Calculated properties

Calculations on a sheet of monoclinic ScClI2 (C2/m) (2 ML) with HISS yield a computed minimum direct band gap of 3.784 eV.
Calculations on hexagonal MgPbSSe(11-20) surface (P-6m2) (4.0 Å thick film) with SCAN yield a conduction band minimum below the vacuum level of 3.28 eV.
With optB88-vdW, we obtain for a neutral missing Sb atom (9-fold site) in tetragonal Zr2GaSb3 (P-4m2) (24-atom supercell) a density of states N(E) averaged over approximately EF ± 0.4 eV of 0.493 states/eV per atom.
Calculations on a (0001) film of Pt3Ag2 (thickness ~12 Å, Cu replacing the outermost Pt atoms) with HSE12s yield a computed VBM–CBM gap of 0.00 eV.
With r²SCAN, we obtain for tetragonal Ti4In2C(001) surface (I4_1/amd) (19.1 Å thick film) a vacuum work function of 4.09 eV.
Calculations on Se substituting for Te in Li2MnTeO6 (R3) (1 in 4) with r2SCAN+rVV10 yield a computed largest energy gap near the Fermi level of 1.364 eV and a computed energy gap between occupied and unoccupied states of 1.364 eV.
Calculations on a (100) film of YIn6 (thickness ~10 Å, Zn replacing the outermost In atoms) with HSE yield a vacuum work function of 3.84 eV.
With HSE06+D3(BJ), we obtain for monoclinic ordered TiS1.5Te0.5 (Pm) a density of states N(E) averaged over approximately EF ± 0.4 eV of 0.211 states/eV per atom.
Calculations on tetragonal Sc2SbTe (P4/mmm) with r²SCAN yield a formation energy from the elements of -1.25 eV atom⁻¹.
With HSE, we obtain for monoclinic zinc diarsenide(001) surface (7.8 Å thick film) a nearest-neighbor distance averaged over all atoms of 2.394 Å, a slab thickness between the outermost nuclei of 6.706 Å and a minimum interatomic distance of 2.373 Å.
Calculations on a neutral missing O atom (site 4 of 6) in orthorhombic WTi3O8 (Pmm2) (24-atom supercell) with HSE yield a net spin magnetization integrated over the cell of 0.000 μ_B and a maximum site-projected spin moment of 0.072 μ_B.
Calculations on C substituting for S (next to 2 Ag and 2 Ge) in Ag2GeS3 (Cm) (1 in 18) with HSE yield a lattice constant a of 7.024 Å, a unit-cell parameter b of 11.87 Å, a c-axis length of 6.308 Å, an average distance from the dopant site to its 4 nearest neighbors of 2.071 Å and a volumetric strain based on volume per atom of -3.492 %.